Calculations on a substitutional fluorine atom in C [Fd-3m] (charge +2, 1 unpaired electron) with DFT (PBEsol) (remark: from a small supercell, whose images affect the defect strongly; rough, as a distortion around the defect is nearly unstable; rough, as it relaxed to another structure than r2SCAN's; that move may be an artifact of one k-point) yield a F–C stretching force constant for the 3 nearest C neighbors of -4.2 eV/Å² and a F–C stretching force constant for the 4th nearest C atom of -2.6 eV/Å².